USiSe [I4/mmm, No. 139] by DFT-r2SCAN (remark: metallic, and in good metals electrons carry most of the heat) -> bulk/shear modulus ratio 1.50, longitudinal acoustic velocity 4.28 km s⁻¹, S-wave velocity V_S 2.54 km s⁻¹, Debye-averaged speed of sound 2.82 km s⁻¹, Debye characteristic temperature 300 K, κ_ph,min 0.67 W/(m K)
Ca5As8 [C2/m, No. 12] by r²SCAN+rVV10 -> bulk/shear modulus ratio 1.44, longitudinal acoustic velocity 4.88 km s⁻¹, S-wave velocity V_S 2.93 km s⁻¹, Debye-averaged speed of sound 3.24 km s⁻¹, Debye characteristic temperature 330 K, κ_ph,min 0.70 W/(m K)
AuScGe [P63mc, No. 186] by DFT-r2SCAN (remark: metallic, and in good metals electrons carry most of the heat) -> bulk/shear modulus ratio 2.21, longitudinal acoustic velocity 4.39 km s⁻¹, S-wave velocity V_S 2.33 km s⁻¹, Debye-averaged speed of sound 2.61 km s⁻¹, Debye characteristic temperature 293 K, κ_ph,min 0.72 W/(m K)
Ni2PtAl [P4/mmm] by DFT-r2SCAN (remark: metallic, and in good metals electrons carry most of the heat) -> bulk/shear modulus ratio 2.05, longitudinal acoustic velocity 5.57 km s⁻¹, S-wave velocity V_S 3.03 km s⁻¹, Debye-averaged speed of sound 3.38 km s⁻¹, Debye characteristic temperature 435 K, κ_ph,min 1.2 W/(m K)
BaCaZn2Ge2 [P-3m1] by DFT-r2SCAN (remark: metallic, and in good metals electrons carry most of the heat) -> bulk/shear modulus ratio 1.31, longitudinal acoustic velocity 4.44 km s⁻¹, S-wave velocity V_S 2.73 km s⁻¹, Debye-averaged speed of sound 3.01 km s⁻¹, Debye characteristic temperature 309 K, κ_ph,min 0.65 W/(m K)
ScPd5Sn [P4/mmm] by DFT-r2SCAN (remark: metallic, and in good metals electrons carry most of the heat) -> bulk/shear modulus ratio 2.62, longitudinal acoustic velocity 4.78 km s⁻¹, S-wave velocity V_S 2.40 km s⁻¹, Debye-averaged speed of sound 2.69 km s⁻¹, Debye characteristic temperature 311 K, κ_ph,min 0.80 W/(m K)
Zr2BBi [P63/mmc, No. 194] by DFT-r2SCAN (remark: metallic, and in good metals electrons carry most of the heat) -> bulk/shear modulus ratio 1.96, longitudinal acoustic velocity 4.74 km s⁻¹, S-wave velocity V_S 2.61 km s⁻¹, Debye-averaged speed of sound 2.91 km s⁻¹, Debye characteristic temperature 320 K, κ_ph,min 0.76 W/(m K)
V6KO11 [P21, No. 4] by r²SCAN+U -> bulk/shear modulus ratio 2.46, longitudinal acoustic velocity 7.80 km s⁻¹, S-wave velocity V_S 4.01 km s⁻¹, Debye-averaged speed of sound 4.49 km s⁻¹, Debye characteristic temperature 608 K, κ_ph,min 1.8 W/(m K)
Sc2Cr2O7 [C2/m] by r²SCAN+U -> bulk/shear modulus ratio 2.81, longitudinal acoustic velocity 7.91 km s⁻¹, S-wave velocity V_S 3.89 km s⁻¹, Debye-averaged speed of sound 4.37 km s⁻¹, Debye characteristic temperature 560 K, κ_ph,min 1.6 W/(m K)
CoBaGe2 [Cmcm, No. 63] by DFT-r2SCAN (remark: metallic, and in good metals electrons carry most of the heat) -> bulk/shear modulus ratio 1.67, longitudinal acoustic velocity 4.04 km s⁻¹, S-wave velocity V_S 2.33 km s⁻¹, Debye-averaged speed of sound 2.58 km s⁻¹, Debye characteristic temperature 273 K, κ_ph,min 0.61 W/(m K)
SrMnGe2O6 [C2/c] by r²SCAN+U -> bulk/shear modulus ratio 2.09, longitudinal acoustic velocity 5.85 km s⁻¹, S-wave velocity V_S 3.16 km s⁻¹, Debye-averaged speed of sound 3.53 km s⁻¹, Debye characteristic temperature 446 K, κ_ph,min 1.2 W/(m K)
Fe9Hf2Sc [R-3m, No. 166] by DFT-r2SCAN (remark: metallic, and in good metals electrons carry most of the heat) -> bulk/shear modulus ratio 1.81, longitudinal acoustic velocity 5.43 km s⁻¹, S-wave velocity V_S 3.06 km s⁻¹, Debye-averaged speed of sound 3.41 km s⁻¹, Debye characteristic temperature 420 K, κ_ph,min 1.1 W/(m K)